When the reaction 2 Al(CH3)3(g) + MoO2I2(g) → Mo(s) + 2 AlI(g) + 2 CO(g) + H2(g) + 4 CH4(g) is calculated with optB88-vdW//rev-vdW-DF2 (remark: this method missed its lab check, putting depositions too far uphill), the reaction energy (electronic) is 3.17 eV, the reaction free energy at 200 °C with each gas at 1 bar is -0.44 eV, the reaction free energy at 300 °C with each gas at 1 bar is -1.13 eV and the reaction free energy at 400 °C with each gas at 1 bar is -1.80 eV. We ran optB88-vdW//rev-vdW-DF2 on the reaction Ru(acac)2(CO)2(g) + 2 H2(g) → Ru(s) + 9/2 C2H4(g) + 3 CO2(g) (acac: acetylacetonate) (remark: this method missed its lab check, putting depositions too far uphill) and found that its reaction energy (electronic) is 2.25 eV, its reaction free energy at 200 °C with each gas at 1 bar is -1.23 eV, its reaction free energy at 300 °C with each gas at 1 bar is -1.94 eV and its reaction free energy at 400 °C with each gas at 1 bar is -2.64 eV.